DFT results

Formula & Space group & Case & Method & Remark & Transition level above valence band (0/-1) [eV] & Transition level below conduction band (0/-1) [eV] \\
\hline
BaYCuTe3 & Cmcm & N on Te's site, site 4c at 0 0.93 0.25 & HSE06 & - & 0.02 & 1.14 \\
Ca2P2S6 & P21/c & Cl on S's site, site 4e at 0.08 0.19 0.93 & r²SCAN with HSE06 band edges & further charges may be stable & 2.24 & 1.98 \\